First-principles data

* Cs₂Cu₅Se₄ (Cmcm), relaxed using the r2SCAN functional, a the shortest axis and b the longest: PBEsol + Boltzmann transport with a constant relaxation time (remark: the same calculation in r2SCAN missed its lab check on Hall coefficients for a constant mean free path; a component's sign depends on the scattering that is assumed; so anisotropic that a polycrystal's value can lie far from the mean; numerically unsure, as it hardly conducts in one direction) ordinary RH at 295 K (H ∥ a, low-field limit, negative if electron-like) 10.2 ×10⁻¹⁰ m³/C, low-field ordinary Hall constant at 295 K for a field applied along the b direction (positive if hole-like) 8.80 ×10⁻¹⁰ m³/C, low-field ordinary Hall coefficient RH at 295 K for B ∥ c -9.84 ×10⁻¹⁰ m³/C, ordinary Hall effect (OHE) coefficient averaged over orientations at 295 K (weak field, negative for electrons) 3.05 ×10⁻¹⁰ m³/C
* digenite (Cu₉S₅), r²SCAN geometry: HSE06 + Boltzmann transport with a constant relaxation time (remark: the same calculation in r2SCAN missed its lab check on Hall coefficients for a constant mean free path; so anisotropic that a polycrystal's value can lie far from the mean) ordinary RH at 295 K (H ∥ a, low-field limit, negative if electron-like) 9.23 ×10⁻¹⁰ m³/C, low-field ordinary Hall coefficient RH at 295 K for B ∥ c 9.94 ×10⁻¹⁰ m³/C, ordinary Hall effect (OHE) coefficient averaged over orientations at 295 K (weak field, negative for electrons) 9.47 ×10⁻¹⁰ m³/C
* shandite-type Pd₃Pb₂Se₂, r²SCAN geometry: PBEsol + Boltzmann transport with a constant relaxation time (remark: the same calculation in r2SCAN missed its lab check on Hall coefficients for a constant mean free path; the mean Hall coefficient's sign depends on the scattering that is assumed) ordinary RH at 295 K (H ∥ a, low-field limit, negative if electron-like) -19.7 ×10⁻¹⁰ m³/C, low-field ordinary Hall coefficient RH at 295 K for B ∥ c -3.06 ×10⁻¹⁰ m³/C, ordinary Hall effect (OHE) coefficient averaged over orientations at 295 K (weak field, negative for electrons) -14.1 ×10⁻¹⁰ m³/C
* LaNiPO (P4/nmm), r²SCAN geometry: PBEsol + Boltzmann transport with a constant mean free path (remark: the same calculation in r2SCAN missed its lab check; a component's sign depends on the scattering that is assumed; so anisotropic that a polycrystal's value can lie far from the mean; numerically unsure, as it hardly conducts in one direction) ordinary RH at 295 K (H ∥ a, low-field limit, negative if electron-like) 0.129 ×10⁻¹⁰ m³/C, low-field ordinary Hall coefficient RH at 295 K for B ∥ c -0.906 ×10⁻¹⁰ m³/C, ordinary Hall effect (OHE) coefficient averaged over orientations at 295 K (weak field, negative for electrons) -0.216 ×10⁻¹⁰ m³/C
* MoSi2-type TaNi₂, r²SCAN geometry: LAK + Boltzmann transport with a constant mean free path (remark: the same calculation in r2SCAN missed its lab check; the lattice has imaginary phonons at 295 K in one or more functionals) ordinary RH at 295 K (H ∥ a, low-field limit, negative if electron-like) 0.863 ×10⁻¹⁰ m³/C, low-field ordinary Hall coefficient RH at 295 K for B ∥ c 1.30 ×10⁻¹⁰ m³/C, ordinary Hall effect (OHE) coefficient averaged over orientations at 295 K (weak field, negative for electrons) 1.01 ×10⁻¹⁰ m³/C
* YRh₃B₂ (P6/mmm), r²SCAN geometry: r²SCAN with spin–orbit coupling + Boltzmann transport with a constant mean free path (remark: the same calculation in r2SCAN missed its lab check; a component's sign depends on the scattering that is assumed; so anisotropic that a polycrystal's value can lie far from the mean) ordinary RH at 295 K (H ∥ a, low-field limit, negative if electron-like) 1.29 ×10⁻¹⁰ m³/C, low-field ordinary Hall coefficient RH at 295 K for B ∥ c 0.043 ×10⁻¹⁰ m³/C, ordinary Hall effect (OHE) coefficient averaged over orientations at 295 K (weak field, negative for electrons) 0.873 ×10⁻¹⁰ m³/C
* Zr₅AgPb₃ (P6₃/mcm), r²SCAN geometry: PBEsol + Boltzmann transport with a constant mean free path (remark: the same calculation in r2SCAN missed its lab check; the mean Hall coefficient's sign depends on the scattering that is assumed; so anisotropic that a polycrystal's value can lie far from the mean) ordinary RH at 295 K (H ∥ a, low-field limit, negative if electron-like) -0.106 ×10⁻¹⁰ m³/C, low-field ordinary Hall coefficient RH at 295 K for B ∥ c 6.58 ×10⁻¹⁰ m³/C, ordinary Hall effect (OHE) coefficient averaged over orientations at 295 K (weak field, negative for electrons) 2.12 ×10⁻¹⁰ m³/C
* Li₂MgIn (Fm3̄m), r²SCAN geometry: PBEsol + Boltzmann transport with a constant mean free path (remark: the same calculation in r2SCAN missed its lab check) ordinary RH at 295 K (low-field limit, negative if electron-like) 0.972 ×10⁻¹⁰ m³/C
* Pt₂ZrIn (Fm3̄m), r²SCAN geometry: r²SCAN with spin–orbit coupling + Boltzmann transport with a constant mean free path (remark: the same calculation in r2SCAN missed its lab check; the lattice has imaginary phonons at 295 K in one or more functionals) ordinary RH at 295 K (low-field limit, negative if electron-like) -0.076 ×10⁻¹⁰ m³/C
* inverse perovskite Sc₃InC, r²SCAN geometry: HSE06 + Boltzmann transport with a constant relaxation time (remark: the same calculation in r2SCAN missed its lab check on Hall coefficients for a constant mean free path; its Fermi surface is small, so slight doping could change this greatly) ordinary RH at 295 K (low-field limit, negative if electron-like) -131 ×10⁻¹⁰ m³/C
* Co₂Al₉ (P2₁/c), crystal structure from r²SCAN, cell edges a, b, c in order of increasing length: LAK + Boltzmann transport with a constant relaxation time (remark: the same calculation in r2SCAN missed its lab check on Hall coefficients for a constant mean free path; so anisotropic that a polycrystal's value can lie far from the mean) ordinary Hall effect (OHE) coefficient averaged over orientations at 295 K (weak field, negative for electrons) 1.75 ×10⁻¹⁰ m³/C
* D022 VNi3 (I4/mmm): r²SCAN + Boltzmann transport with electron-phonon scattering (remark: this method missed its lab check on Hall coefficients for a constant mean free path) ordinary RH at 295 K (H ∥ a, low-field limit, negative if electron-like) 2.07 ×10⁻¹⁰ m³/C, low-field ordinary Hall coefficient RH at 295 K for B ∥ c 2.48 ×10⁻¹⁰ m³/C, ordinary Hall effect (OHE) coefficient averaged over orientations at 295 K (weak field, negative for electrons) 2.20 ×10⁻¹⁰ m³/C, phonon-limited Hall mobility at 295 K from direction-averaged transport coefficients 16 cm² V⁻¹ s⁻¹
* YRh₂Si (P6₃/mmc), r²SCAN geometry: HSE06 + Boltzmann transport with a constant relaxation time (remark: the same calculation in r2SCAN missed its lab check on Hall coefficients for a constant mean free path; a component's sign depends on the scattering that is assumed; so anisotropic that a polycrystal's value can lie far from the mean) ordinary RH at 295 K (H ∥ a, low-field limit, negative if electron-like) 4.59 ×10⁻¹⁰ m³/C, low-field ordinary Hall coefficient RH at 295 K for B ∥ c 25.3 ×10⁻¹⁰ m³/C, ordinary Hall effect (OHE) coefficient averaged over orientations at 295 K (weak field, negative for electrons) 11.5 ×10⁻¹⁰ m³/C
* Zr₂NiAs₂ (P6₃/mmc), r²SCAN geometry: HSE06 + Boltzmann transport with a constant mean free path (remark: the same calculation in r2SCAN missed its lab check) ordinary RH at 295 K (H ∥ a, low-field limit, negative if electron-like) -28.5 ×10⁻¹⁰ m³/C, low-field ordinary Hall coefficient RH at 295 K for B ∥ c -26.7 ×10⁻¹⁰ m³/C, ordinary Hall effect (OHE) coefficient averaged over orientations at 295 K (weak field, negative for electrons) -27.9 ×10⁻¹⁰ m³/C
* Li₂AuSn (F4̄3m), r²SCAN geometry: PBEsol + Boltzmann transport with a constant relaxation time (remark: the same calculation in r2SCAN missed its lab check on Hall coefficients for a constant mean free path) ordinary RH at 295 K (low-field limit, negative if electron-like) 2.23 ×10⁻¹⁰ m³/C
* Nb₃Ga₂ (P4/mbm), r²SCAN geometry: HSE06 + Boltzmann transport with a constant mean free path (remark: the same calculation in r2SCAN missed its lab check; so anisotropic that a polycrystal's value can lie far from the mean) ordinary RH at 295 K (H ∥ a, low-field limit, negative if electron-like) 6.29 ×10⁻¹⁰ m³/C, low-field ordinary Hall coefficient RH at 295 K for B ∥ c -3.77 ×10⁻¹⁰ m³/C, ordinary Hall effect (OHE) coefficient averaged over orientations at 295 K (weak field, negative for electrons) 2.93 ×10⁻¹⁰ m³/C